crystal, case, method, remark, result
α-cristobalite SiO2(101) with a single-silanol surface concentration of 4.9 × 10¹⁴ cm⁻², "reaction Al-O-H* + Zr(NMe2)4 → Al-O-Zr(NMe2)3* + HNMe2 (next cycle's ligand exchange; following O-H* + AlMe3 → O-AlMe2* + CH4 and then O-AlMe2* + H2O → O-AlMe(OH)* + CH4 and then O-AlMe(OH)* + H2O → O-Al(OH)2* + CH4; the grafted Al is bonded to one O and one OH of the surface), simulation box cross-sectional area: 1.63 nm2", RPBE//r2SCAN+rVV10, r2SCAN+rVV10 missed its lab check on barriers; a lower path may exist; other bonds change too; the starting surface has a lower form, "E_act (adsorbed reactants → TS) 0.58 eV; energy of the transition state with respect to the infinitely separated reactants 0.03 eV; backward activation energy from the adsorbed product complex 1.10 eV; overall barrier for reaction and desorption, taken as the largest uphill energy difference from any earlier to any later state 0.75 eV"
H-terminated Ge(110) (one H per surface Ge atom), "etch step (*Ge)(*GeH)2Ge(NH2) + H2O(g) → (*Ge)(*GeH)Ge(NH2)(OH) + *GeH2 (H2O breaking the Ge-Ge chain bond), simulation box with 1.36 nm² in-plane area", RPBE//r2SCAN+rVV10, r2SCAN+rVV10 missed its lab check on barriers, E_act (adsorbed reactants → TS) 2.60 eV; ETS (relative to separated reactants) 2.48 eV; reverse barrier height 0.80 eV